Simulation summary

At the rev-vdW-DF2 on r2SCAN+rVV10 geometries level, one C atom on free-standing graphene with a single C vacancy whose 3 rim atoms are replaced by N (remark: barely checked against measurements) shows a binding energy (at its deepest site, against the free atom, positive if bound) of 7.72 eV and an energy relative to an adatom on the pristine sheet (at its deepest site) of -6.38 eV.
At the HSE06+rVV10 on r2SCAN+rVV10 geometries level, single aluminum adatom on suspended monolayer MoTe₂ (1H polytype) without defects (remark: the same calculation in r2SCAN+rVV10 missed its lab check; at its deepest site the atom has taken the place of one Mo, which it pushed off) shows a binding energy (at its deepest site, against the free atom, positive if bound) of 2.56 eV.
At the PBEsol on rescaled r2SCAN geometries level, the substitutional-interstitial Ta-O pair (Ta on the Mo site) in Mo in Im-3m (108-site supercell, pair distance 3.76 Å, no shared host neighbors, O coordinated to 4 Mo) (remark: not checked against measurements) shows a binding energy (positive if they attract) of 0.039 eV.
At the PBEsol on rescaled r2SCAN geometries level, the substitutional-interstitial Mn-C pair (Mn on the Ru site) in Ru in P6₃/mmc (supercell, N_sites = 96) (remark: not checked against measurements; the functionals find different magnetic states) shows a binding energy (of the most stable configuration found, positive if they attract) of 0.392 eV.
At the RPBE on rescaled r2SCAN geometries level, the substitutional-interstitial Mo-N pair (Mo on the Al site) in Al in Fm-3m (108-site supercell, pair separation 4.29 Å, 1 common host neighbor, N coordinated by 4 Al) (remark: not checked against measurements; the interaction reaches far, so further shells and periodic images may matter; may not be converged with the k-mesh) shows a binding energy (positive if they attract) of 0.097 eV.
At the rev-vdW-DF2 on r2SCAN+rVV10 geometries level, one Si atom on suspended graphene with a hexavacancy whose 6 rim carbons are each passivated by one F (remark: barely checked against measurements; a lower state that displaces an atom of the sheet isn't counted) shows a binding energy (at its deepest site, against the free atom, positive if bound) of 1.58 eV and an energy relative to an adatom on the pristine sheet (at its deepest site) of -0.90 eV.
According to PBEsol on rescaled r2SCAN geometries, the substitutional Mn-Mn pair on Cu sites in CuAl₂ in I4/mcm (θ-type cell of 96 sites, r = 4.84 Å (site-to-site 4.79 Å), 1 common host neighbour, ↑↓ moments) (remark: not checked against measurements; the functionals find different magnetic states) has a binding energy (positive if they attract) of -0.044 eV.
At the RPBE on rescaled r2SCAN geometries level, the substitutional-interstitial Ag-B pair (Ag on the Cu site) in Cu in Fm-3m (108-site supercell, pair separation 4.07 Å, 1 common host neighbor, B coordinated by 6 Cu) (remark: not checked against measurements; the lone B has another site of nearly the same energy) shows a binding energy (positive if they attract) of 0.008 eV.